r2SCAN + T-matrix and Boltzmann transport predicts that a scandium-for-indium substitution in ZnInGaO4 (R3m, #160) (ordered model, neutral, 1e20 defects/cm³) (remark: this method missed its lab check; the real, disordered material conducts heat much less well) has an average inverse relaxation time for phonon-defect scattering at 0.5 THz (force-constant change ΔK only) of 0.00020 ns⁻¹, an average inverse relaxation time for phonon-defect scattering at 1 THz (force-constant change ΔK only) of 0.0035 ns⁻¹, an average inverse relaxation time for phonon-defect scattering at 1.5 THz (force-constant change ΔK only) of 0.025 ns⁻¹ and an average inverse relaxation time for phonon-defect scattering at 2 THz (force-constant change ΔK only) of 0.19 ns⁻¹.